First-principles data

Hf1 Mn2 (R-3m, #166) / r²SCAN / unscreened plasma energy of free electrons 3.47 eV / least unscreened plasma energy over polarisations 3.26 eV / lowest plasmon 8.93 eV / sunlight absorbed by an opaque piece 43 % / daylight through a 10 nm film 20 % / width of hyperbolic range 0.00 eV
Fe1 Mn2 Ru1 (F-43m, #216) / r²SCAN / unscreened plasma energy of free electrons 2.49 eV / lowest plasmon 14.02 eV / sunlight absorbed by an opaque piece 38 % / daylight through a 10 nm film 16 % / mean interband ε2 from 800 to 2500 nm 57